## beta-Ga₂O₃ (space group #12), silicon–hydrogen defect pair (Si_Ga–Hᵢ), charge 0, at a 4-fold site of Ga, C1 symmetry, local vibrational mode: the highest of 5, mainly a stretch of Si-H
r2SCAN meta-GGA results
mode kinetic energy fraction on the defect H: 0.97

## initially bare Mo(110), after adsorbing 21.5 H per nm², 0.84 nm² cell
r²SCAN+rVV10 results
⟨q_Bader⟩, added H, CN_Mo = 2: -0.36 e
mean H-Mo bond length for added H bonded to 2 Mo: 1.873 angstrom